Calculated properties

TaNbO5 in #10; HSE06@PBE; calculated band gap 4.48 eV
Lu2FeAlO6 in I4/m; TPSS (remark: not the ground state); density of electronic states g(E) within roughly 0.2 eV on either side of the Fermi level 0.412 states/eV per atom; spin polarization around the Fermi energy -100 %; largest single-site spin moment (m_max) 0.879 μB
GeSb2S2Te2 in #8; r2SCAN meta-GGA; shortest S–neighbor distance in the first coordination shell 2.330 Å; maximum first-shell S–neighbour separation r_max 3.241 Å
LaYO3 in P3m1; GGA-PBEsol; calculated density 6.263 g/cm^3; average nearest-neighbor distance ⟨d_NN⟩ 2.308 Å; cell length a 3.779 Å; unit-cell edge length c 5.912 Å; Y-site bond length averaged over the 4 nearest neighbours 2.221 Å